First-principles data

mBEEF gives Fe substituting for Si in Ba3SiO5 (I4/mcm) (1 in 4) (remark: doubtful: it includes the strain energy of another functional's geometry) a substitution energy of 6.12 eV.
HSE06 predicts that Pd substituting for Si in 1T-SiTe2 (P-3m1) (1 in 9) (remark: doubtful: it includes the strain energy of another functional's geometry) has a substitution energy of -1.76 eV.
LDA predicts that Fe on the Cu site in rhombohedral Cr3 Cu2 S8 Sb1 (R3̄m, #166) (site fraction 1/4) (remark: doubtful: it includes the strain energy of another functional's geometry) has a substitution energy of 0.80 eV.
r2SCAN predicts that Al substituting for As (site 2 of 2) in Sc8As3Se4 (C2/m) (1 in 6) has a substitution energy of 3.28 eV.
vdW-DF-C09 gives Nb substituting for Ir in CuNiIrS4 (Imma) (1 in 4) (remark: doubtful: it includes the strain energy of another functional's geometry) a substitution energy of -2.07 eV.
PBEsol gives Na on the Mg site (site 1 of 2) in beta-MgMoO₄ (site fraction 1/8) a substitution energy of 4.33 eV.
r2SCAN gives Ni on the vanadium site (site 1 of 3) in monoclinic S8 V5 (C2/m, #12) (site fraction 1/10) (remark: doubtful: it includes the strain energy of another functional's geometry) a substitution energy of 1.96 eV.
r2SCAN predicts that P on the O site (site 2 of 3) in orthorhombic Hf2 O7 Sr3 (Ccce, #68) (site fraction 1/14) (remark: doubtful) has a substitution energy of 6.30 eV.
r2SCAN+rVV10 gives Mo on the Se site (site 2 of 2) in γ-GaSe (R3m, #160) (site fraction 1/14) a substitution energy of 5.21 eV.
PBEsol gives P on the C site in tetragonal C6 Cs2 Fe1 Mn1 N6 (I4/mmm, #139) (site fraction 1/12) a substitution energy of 0.67 eV.
PBEsol gives Al substituting for Zn in Rh2Zn (I4/mmm) (1 in 9) a substitution energy of -1.20 eV.
PBEsol gives As on the Ni site in CuAl2-type Ta₂Ni (site fraction 1/8) a substitution energy of -0.96 eV.
AM05 gives Pb substituting for Si (next to 6 Hf and 2 Si) in HfSi2 (C2/c) (1 in 20) (remark: doubtful: it includes the strain energy of another functional's geometry) a substitution energy of 2.63 eV.
SOGGA11 predicts that P on the C site in monoclinic C1 Ge3 Si1 (C2/m, #12) (site fraction 1/6) (remark: doubtful: it includes the strain energy of another functional's geometry) has a substitution energy of -1.95 eV.
GAM gives vanadium on the Hf site (next to 5 Hf, 4 Rh and 4 Zr) in tetragonal ordered Hf₁.₅Zr₀.₅Rh (P4mm, #99) (site fraction 1/12) (remark: doubtful: it includes the strain energy of another functional's geometry) a substitution energy of 0.89 eV.
r2SCAN+SOC gives P substituting for S (site 2 of 6) in Cd2HgS3 (Cm) (1 in 18) (remark: doubtful: it includes the strain energy of another functional's geometry) a substitution energy of 2.31 eV.
PET-OMat-S (machine-learned potential) predicts that Fe on the Ru site in tetragonal Al1 Ru4 Ta1 Ti2 (P4/mmm, #123) (site fraction 1/16) has a substitution energy of 0.69 eV.
optB86b-vdW gives Bi on the Te site (site 4 of 4) in monoclinic Pb4 S1 Sn1 Te4 (Cm, #8) (site fraction 1/12) (remark: doubtful: it includes the strain energy of another functional's geometry) a substitution energy of 1.49 eV.
PBEsol predicts that I substituting for Te (site 1 of 4) in Cd3STe2 (P1) (1 in 8) has a substitution energy of 0.23 eV.
HSE06 predicts that Se on the Te site in rhombohedral Ba1 La1 Te2 (R3̄m, #166) (site fraction 1/14) has a substitution energy of -0.50 eV.
MACE-MPA-0 (machine-learned potential) predicts that Sn on the Bi site in tetragonal Ag1 Bi1 F4 (I4₁md, #109) (site fraction 1/4) has a substitution energy of 0.13 eV.
AM05 gives Ga substituting for Ti in ScAgTiS4 (Imma) (1 in 4) a substitution energy of 3.10 eV.
HSE06 gives Zn on the Cd site (site 2 of 2) in rhombohedral Al1 Bi1 Cd2 O6 (R3, #146) (site fraction 1/8) a substitution energy of -0.32 eV.
HSE06 gives Co on the Ru site in tetragonal Ir3 Ru1 (I4/mmm, #139) (site fraction 1/8) (remark: doubtful) a substitution energy of -0.24 eV.
TM gives Hg on the Al site (5-fold site) in hexagonal Al6 Ca1 Pt4 (P6̄m2, #187) (site fraction 1/18) (remark: doubtful: it includes the strain energy of another functional's geometry) a substitution energy of 1.67 eV.
PBEsol predicts that Sn substituting for In (next to 4 As) in In5As3S3 (Pm) (1 in 15) (remark: doubtful) has a substitution energy of 0.82 eV.
r2SCAN gives Pb on the Ag site in tetragonal Ag1 Al1 Hg2 S4 (I4̄2m, #121) (site fraction 1/5) a substitution energy of 0.61 eV.
HSE06 gives Pt on the Cu site in hexagonal Cu2 Y1 Zn3 (P6/mmm, #191) (site fraction 1/12) a substitution energy of -1.66 eV.
r2SCAN predicts that Cu substituting for Ni (next to 1 Co and 11 Ni) in CoNi8 (I4/mmm) (1 in 24) has a substitution energy of 0.34 eV.
BEEF-vdW gives Sb on the As site in tetragonal As1 Ca2 N1 Zn1 (P4/mmm, #123) (site fraction 1/6) (remark: doubtful: it includes the strain energy of another functional's geometry) a substitution energy of 0.37 eV.
HSE06 gives Ga substituting for Pt (site 7 of 7) in Pt7NiSi8 (Pm) (1 in 14) a substitution energy of 3.38 eV.
PBEsol gives Re on the Ru site in B2 RuAl (site fraction 1/16) a substitution energy of 1.28 eV.